crystal & symmetry & system & method & remark & result \\
\hline
amorphous In-Ga-Zn-O (In:Ga:Zn = 3:2:1) & - & O atom (bonded to 1 In, 1 Ga and 1 Zn; 2.74 Å from the defect) at an O vacancy with one H 3.5 Å away (charge -1; as H on metal; the missing O was bonded to 1 Ga and 3 Zn; the metals nearest to the vacant site are Zn at 1.5 Å, Ga at 1.7 Å, Zn at 2.0 Å, In at 3.3 Å and Ga at 3.5 Å) & LAK on r2SCAN geometries & such values missed their lab check; a learned potential made the glass; metals trap two of the electrons, and in HSE06 such forms are almost never as stable as charge +1 & ¹⁷O NMR quadrupolar coupling parameter C_Q 3.26 MHz \\
zinc-blende GaAs & - & Mn_Ga, charge -1, spin 5/2, about Td symmetry, nucleus: Ga with 4 As at 2.45 to 2.46 Å, 6.93 Å from the atom with the most spin, mean of 12 alike & r2SCAN on HSE06 geometries & - & Voronoi spin population of the atom 0.000 electrons \\
bare β-Si3N4(0001) & - & C atom (in C10H29N5Ta; bonded to 2 H and N, and to Si of the surface) of reacted Ta(NMe2)5 (split into C8H23N4Ta (on N and Si), H (on N) and C2H6N (on Si)), coverage 0.67 per nm² & PBEsol ΔSCF on r2SCAN+rVV10 geometries & not checked against measurements; the surface is metastable, as it has a lower form; other products may be lower & ΔEb C 1s relative to C bonded to 3 H and N in PDMAT vapor -0.30 eV \\
zinc-blende GaP & - & H_i-Te_P, charge 0, C3v symmetry, local vibrational mode: the 2nd highest of 2, a bend or wag of H across its bond to Ga, 2-fold degenerate & DFT-r2SCAN & the cell may be too small & fraction of the mode's kinetic energy localized on the defect's H atom 0.97 \\
reaction Rh(acac)(cod)* + O* → Rh(CH3C(O)CHC(CH2)O)(cod)* + OH* on Rh(111) precovered with 7.6 O per nm² & - & 1.57 nm² cell, acac: acetylacetonate, cod: 1,5-cyclooctadiene & RPBE//rev-vdW-DF2 & the layer has a lower arrangement that the search missed; the layer rearranges into a higher form than its reference, and a lower one may exist; the search may have missed a lower arrangement of the layer; the clean surface's cell may differ in width; it binds differently on the clean surface & ΔΔE_TS (covered − clean, each vs. gas phase) 2.39 eV \\
cubic Y2O3 & Ia-3 & Ge on Y's site next to Zr on Y's site, charge +1, spin 1/2, on the Y site with 6 O at a mean 2.28 Å and the Y site with 6 O at a mean 2.28 Å, about C1 symmetry, nucleus: O with 1 Ge at 1.85 Å and 3 Y at 2.34 to 2.52 Å, 1.85 Å from the atom with the most spin & DD-PBE0 on HSE06 geometries & this charge is never the stable one & ¹⁷O isotropic hyperfine coupling constant -49.9 MHz; ¹⁷O anisotropic HFCC A_aniso (A∥ = A_iso + 2A_aniso) -13.3 MHz; ¹⁷O quadrupole coupling constant -5.38 MHz; Voronoi spin population of the atom 0.081 electrons \\
polar o-phase (Pca21) Hf0.5Zr0.5O2 (011) film with 8 layers of metal ions and vacuum on both sides & - & pristine surfaces, applied biaxial strain -3%, c-axis polarization, Hf and Zr occupying alternate cation planes & r2SCAN+rVV10 & not checked against measurements; it may have no barrier to the lower form; only metastable; the k-mesh can miss a band edge & χ (bulk CBM, P⁺ surface) 1.95 eV; depth of the bulk conduction band minimum below the vacuum level of the negative polar face 3.40 eV \\
the reactant complex of the gas-phase oxidative addition Ru(CH2CHCH2)2 + CH3CH2I → Ru(CH2CHCH2)2(C2H5)I & - & singlet & PBE0-D3(BJ)//ωB97X-D3(BJ) & not checked against measurements & relative enthalpy at 298 K (vs. separated reactants) -81.6 kJ/mol \\